Compound & Symmetry & System & Theory & Remark & Result \\
\hline
4H-SiC & No. 186 & Cl substituting for C paired with P substituting for Si (ClC–PSi), 4H polytype, charge -1, spin 1/2, on the hexagonal site of C and the quasi-cubic site of Si, about C1 symmetry, nucleus: C with 4 Si at 1.88 to 1.90 Å, 4.42 Å from the atom with the most spin & hybrid DFT (HSE06) & - & isotropic ¹³C hyperfine coupling constant 25.6 MHz; anisotropic ¹³C HFC A$_{aniso}$ (A∥ = A$_{iso}$ + 2A_aniso) 1.49 MHz; Voronoi atomic spin population ρ 0.016 electrons; s-orbital spin population in the atom's PAW sphere 0.004 electrons; atomic p spin population ρ$_{p}$ (PAW sphere) 0.008 electrons \\
amorphous Al2SiO5 & - & reaction Al-O + NH3 → Al-NH2 + H-O of one molecule with one Al-O bond, at one 1.7 Å bond picked for a low transition state, with the attacked Al bonded to 4 O, and the leaving O to 2 Al at an angle of 126° to the bond & r2SCAN+rVV10 & a learned potential made the glass; other bonds change too; the attacked bond doesn't fully break & zero-point correction to E$_{TS}$, with the free gas and the empty glass as reference 0.00 eV; reaction-energy zero-point correction ΔZPE (free gas and pristine glass as reference) 0.13 eV \\